First-principles data

## Li₂HfWO₆ (space group R3), ε_[0001] = +2.4%, uniaxial
GGA-PBE results
a: 5.172 Å
lattice parameter c: 14.28 Å
calculated density: 7.114 g/cm³
⟨dNN⟩: 1.969 Å
min. Hf–1NN distance: 2.013 Å
largest Hf–ligand distance in the first coordination shell: 2.181 Å